β-Ga2O3 [C2/m], C on O's site next to Ca on Ga's site by PBE0 → (0/2−) transition level above the valence band 4.07 eV